{"compound": "tetragonal SnSi2Ge3(100) slab", "space_group": "#119", "system": "H-passivated thin film, t = 4.0 Å", "method": "HSE06@PBE", "ionization potential [eV]": 5.04}
{"compound": "rhombohedral HfSiC2(11-20) slab", "space_group": "#160", "system": "8.3 Å thick", "method": "HSE06@PBE", "ionization potential [eV]": 4.16}